Computed values

lanthanum oxybromide (P4/nmm, no. 129) | DFT (r2SCAN) | electronic permittivity by r2SCAN 4.30
MgP4Te (Pc, no. 7) | DFT (r2SCAN) | electronic permittivity by r2SCAN 8.59